{"formula": "triclinic Sb2AsBi9", "sg": "No. 1", "xc": "rVV10", "remark": "without LO-TO splitting", "highest phonon wavenumber at q = 0 (without LO–TO splitting) [cm⁻¹]": 144}
{"formula": "rhombohedral ordered In0.25Al0.75P0.5As0.5", "sg": "No. 160", "case": "+1% biaxial strain in the (0001) plane", "xc": "PBEsol+D3(BJ)", "E_strained − E_unstrained [meV atom⁻¹]": 2.228, "mean biaxial stress (tension positive) [GPa]": 1.607}
{"formula": "monoclinic ordered AgIn0.5Ga0.5SeTe", "sg": "No. 5", "case": "+3% biaxial strain in the (001) plane", "xc": "HSE06", "length of lattice vector a [Å]": 9.153, "length of lattice vector b [Å]": 12.31, "lattice parameter c [Å]": 6.230, "crystallographic density Dx [g/cm^3]": 5.513, "mean nearest-neighbour (NN) spacing [Å]": 2.605, "shortest Se–X distance (X in the first shell) [Å]": 2.473}
{"formula": "orthorhombic ordered In0.5Ga0.25Al0.25P", "sg": "No. 25", "xc": "PET-MAD-S 1.6 (machine-learned potential)", "E_f [eV per atom]": -0.48}
{"formula": "tetragonal Hf2VAu", "sg": "No. 123", "case": "on the lattice of Ti2VAu", "xc": "mBEEF", "N(E) within ~0.2 eV of EF [states/eV per atom]": 0.880, "Fermi velocity averaged over the Fermi surface [10⁵ m/s]": 3.899}
{"formula": "cubic Ti4Ni3PtGe4", "sg": "No. 215", "xc": "PET-OMAD-S (machine-learned potential)", "G_Hill [GPa]": 77.76, "Young's modulus (Voigt–Reuss–Hill average) [GPa]": 198.3, "highest Γ-point phonon frequency of the simulation cell [cm⁻¹]": 313.2, "energy of mixing ΔE_mix (reference states: TiPtGe and TiNiGe, both in space group F-43m) [meV atom⁻¹]": 15.62, "VRH Poisson's ratio": 0.275, "polycrystalline longitudinal elastic wave velocity vl [km/s]": 5.703}
{"formula": "SrNiAuCd", "sg": "R3m", "case": "+3% biaxial strain in the (11-20) plane", "xc": "SevenNet-l3i5 (machine-learned potential)", "E_strained − E_unstrained [meV atom⁻¹]": 8.973, "mean biaxial stress (tension positive) [GPa]": 1.921}
{"formula": "KAsS2", "sg": "P-3m1", "xc": "LDA", "compression modulus [GPa]": 54}
{"formula": "CsCuSe", "sg": "Cmcm", "case": "+2.4% uniaxial strain along [100]", "xc": "optPBE-vdW", "remark": "without LO-TO splitting", "highest phonon wavenumber at q = 0 (without LO–TO splitting) [cm⁻¹]": 313}
{"formula": "hexagonal IrCu3", "sg": "No. 194", "xc": "MACE-MPA-0 (machine-learned potential)", "G_Hill [GPa]": 49.71, "Young's modulus (Voigt–Reuss–Hill average) [GPa]": 135.7, "C11 [GPa]": 245.1, "C12 [GPa]": 154.9, "C13 [GPa]": 105.3, "C33 [GPa]": 286.4}
{"formula": "tetragonal Zr2AgAl", "sg": "No. 123", "case": "+1.5% uniaxial strain along [110]", "xc": "EAM (force field)", "E_strained − E_unstrained [meV atom⁻¹]": 0.322, "longitudinal stress in uniaxial tension (+) or compression (−) [GPa]": 0.354}
{"formula": "tetragonal MgLaRhSi2", "sg": "No. 119", "xc": "LDA", "E_f [eV per atom]": -0.77}
{"formula": "tetragonal LiIn2SbTe2", "sg": "No. 119", "xc": "PBEsol", "ΘD (elastic) [K]": 165.9}
{"formula": "hexagonal Ni6InSb", "sg": "No. 187", "xc": "PBEsol", "C33 [GPa]": 328.1, "C44 [GPa]": 57.06, "VRH Poisson's ratio": 0.329, "polycrystalline longitudinal elastic wave velocity vl [km/s]": 5.371, "vt (polycrystal) [km/s]": 2.714, "ΘD (elastic) [K]": 391.3}
{"formula": "trigonal ordered InP0.5As0.25Sb0.25", "sg": "No. 156", "xc": "PET-OMat-S (machine-learned potential)", "remark": "without LO-TO splitting", "highest phonon wavenumber at q = 0 (without LO–TO splitting) [cm⁻¹]": 294}
{"formula": "orthorhombic NaIn2I3", "sg": "No. 71", "xc": "PBEsol", "vt (polycrystal) [km/s]": 1.168, "ΘD (elastic) [K]": 116.6}
{"formula": "HfZr2SiO8", "sg": "I-42m", "xc": "MS0", "hole conductivity effective mass (directional harmonic mean) [m_0]": 2.102, "energy of mixing ΔE_mix (reference states: Zr3SiO8 and Hf3SiO8, both in space group I-42m) [meV atom⁻¹]": 1.991}
{"formula": "trigonal Rb2KCl3", "sg": "No. 164", "xc": "PBEsol", "lowest Γ-point phonon frequency excluding acoustic modes (imaginary reported as negative) [cm⁻¹]": 55.34, "average high-frequency dielectric constant": 2.395, "n∞ (orientational average)": 1.548, "birefringence Δn (ne − no)": 0.001}
{"formula": "tetragonal SrCu2Te2", "sg": "No. 139", "xc": "rev-vdW-DF2", "lowest Γ-point phonon frequency excluding acoustic modes (imaginary reported as negative) [cm⁻¹]": 25.71}
{"formula": "MgZn2In2O6", "sg": "R3m", "xc": "MACE-MPA-0 (machine-learned potential)", "G_Hill [GPa]": 45.68, "Young's modulus (Voigt–Reuss–Hill average) [GPa]": 122.0, "C11 [GPa]": 198.9, "C12 [GPa]": 123.6, "C13 [GPa]": 74.74, "C33 [GPa]": 178.5}
{"formula": "CdBe4S2Se3", "sg": "Imm2", "case": "-1.5% uniaxial strain along [010]", "xc": "PBEsol", "calculated min. direct gap [eV]": 1.943}
{"formula": "hexagonal Lu4SnC2P", "sg": "No. 187", "xc": "BEEF-vdW", "E_f [eV per atom]": -0.71}
{"formula": "cubic NaNbF6 (sodium hexafluoroniobate(V))", "sg": "No. 225", "case": "on the lattice of InNbF6", "xc": "PBEsol", "lowest Γ-point phonon frequency excluding acoustic modes (imaginary reported as negative) [cm⁻¹]": -41.02}
{"formula": "tetragonal Pt3Ni2Au", "sg": "No. 123", "case": "at 5 GPa", "xc": "HSE06", "remark": "doubtful", "volume [Å^3/atom]": 14.1}